First-principles data

[r2SCAN meta-GGA] K₃PuO₄(OH)₂·2H₂O [#14]: formation energy = -1.68 eV per atom
[r2SCAN meta-GGA] V₅Si₃B [#193]: formation energy = -0.68 eV per atom
[r2SCAN meta-GGA] Pd₉Zn₂Sb [#123]: formation energy = -0.34 eV per atom
[r2SCAN meta-GGA] MgRh₃ [#44]: formation energy = -0.27 eV per atom
[r2SCAN meta-GGA] RuGa2Al6 [P-62m]: formation energy = -0.20 eV per atom
[r2SCAN meta-GGA] Ti₂IrPt [#65]: formation energy = -0.94 eV per atom
[r²SCAN+rVV10] K₂IBr [#59]: formation energy = -1.83 eV per atom
[r2SCAN meta-GGA] IrAsP [#4]: formation energy = -0.68 eV per atom